Task: estimate the PBEsol ΔSCF on r2SCAN+rVV10 geometries result for a surface N atom (bonded to 3 H; 2.8 Å above the adsorbate-free surface's top heavy atom) beside reacted HF (split into F (on Al) and H (on N)) on (0001) face of AlN with three quarters of its outermost aluminum atoms bound to NH₂ and the remainder to NH₃ (coverage 1.00 per nm²) (remark: its lab check passed, but had no case like this; the slab has an unscreened polarization field; the slab's own field lowers the top's lines by roughly 0.55 eV against the substrate's; other products may be lower).
Answer: N 1s BE (vs. E_vac of the adsorbate-free surface, one-point calibration to experiment) 403.66 eV and nitrogen 1s core-electron binding energy shift (ΔCEBE) from the same level in the substrate 2.82 eV

Q: What does CCSD(T)//ωB97X-D3(BJ) give for the OH⁻ + P(OH) fragmentation channel in DEA to gaseous P(OH)₂ (remark: not checked against measurements)?
A: The thermodynamic threshold (T = 0 K) is 2.25 eV.

Q: What does PBEsol on HSE06 geometries give for an Al vacancy (V_Al) in theta-alumina (charge +2, spin 3/2, on the Al site with 4 O at a mean 1.77 Å, about C1 symmetry) (remark: a lower, rearranged state exists; the state is in doubt; the ground state is unsure)?
A: The N↑ − N↓ summed over all Al atoms is -0.02 electrons and the N↑ − N↓ summed over all O atoms is 3.02 electrons.

Task: estimate the r2SCAN+SOC result for CaZn₂Ge₂ (I4/mmm) (r2SCAN structure).
Answer: areal ballistic conductance for transport normal to the (001) plane 0.281 ×10¹⁵ S/m², areal ballistic conductance for transport normal to the (100) plane 0.322 ×10¹⁵ S/m², areal ballistic conductance for transport normal to the (110) plane 0.323 ×10¹⁵ S/m², areal ballistic conductance for transport normal to the (101) plane 0.320 ×10¹⁵ S/m² and areal ballistic conductance for transport normal to the (111) plane 0.322 ×10¹⁵ S/m²

Task: estimate the RPBE on rescaled r2SCAN geometries result for a suspended 0.75 nm diameter [111]-oriented nanowire of Nb (niobium) (Im-3m) (7 atoms per repeat).
Answer: maximum magnetic moment per atomic site 0.24 μ_B, minimum local magnetic moment (negative if antiparallel to the largest) -0.07 μ_B and sum of local magnetic moments per 7-atom cell 1.37 μ_B

Task: estimate the HSE06 result for a W–F defect pair (W_In–Fᵢ) in InGaZnO₄ (IGZO) (P2/m) (with its cations ordered, in its lowest form at each charge) (remark: not checked against measurements).
Answer: relaxation volume for q = +2, E_F at the VBM 11.9 Å^3, relaxation volume at charge +2, Fermi level at the bottom of the conduction band 19.3 Å^3, change in formation energy per unit tensile biaxial strain in the (001) plane for charge state +2 with the Fermi level at the valence band maximum 84 meV/% and formation energy strain slope, uniaxial tension ∥ [100], q = +2, E_F − E_VBM = 0 54 meV/%

Task: estimate the r2SCAN+rVV10//rev-vdW-DF2 result for CH₂CHCCHCHCHC on the (111) surface of rhodium (remark: the same calculation in rev-vdW-DF2 missed its lab check; the slab's lower magnetic state isn't used).
Answer: reaction energy of formation from gaseous CH₄ and gaseous H₂ 6.36 eV

Q: What does HSE06-D3(BJ)//r2SCAN+rVV10 give for the etch step (*Si)(*SiH)2SiH + HCl(g) → (*SiH)2SiHCl + *SiH (HCl breaking the Si-Si back bond) on H-terminated Si(110) (one H per surface Si atom) (1.25 nm² cell) (remark: not checked against measurements)?
A: The E_ads of the reactant (negative if bound) is -0.17 eV and the ΔE_rxn from isolated reactants to product is -0.32 eV.

Task: estimate the PBE0-D3(BJ)//ωB97X-D3(BJ) result for the gas-phase dissociative electron attachment e⁻ + Sb(SiMe3)2 → Sb(SiMe3) + SiMe3⁻ (remark: not checked against measurements).
Answer: thermodynamic threshold (T = 0 K) 1.80 eV

Task: estimate the r2SCAN-D4//ωB97X-D3(BJ) result for the vapor-phase elimination of atomic F from CoHF₂ to give CoHF (remark: not checked against measurements).
Answer: BDE at 0 K 4.20 eV

Q: What does r2SCAN give for B-doped Ge (Fd-3m, 3.4×10²⁰ cm⁻³, 0.781 at.% substitutional B) (periodic array of neutral dopants, at the undoped r2SCAN lattice, no spin-orbit coupling, conduction band edge taken at L) (remark: not checked against measurements)?
A: The ε_v − ε_F for the undoped host with a jellium background at matched hole concentration is 0.214 eV.

Task: estimate the r2SCAN result for SiGe (F-43m) with Bi on 6.25% of the Ge sites (1.5×10²¹ cm⁻³) (ordered alloy, periodic array of neutral dopants, at the undoped r2SCAN lattice, no spin-orbit coupling) (remark: not checked against measurements; the Fermi level is uncertain; the sampled k-points may miss some valleys).
Answer: Fermi energy E_F above the conduction-band minimum (CBM) 0.366 eV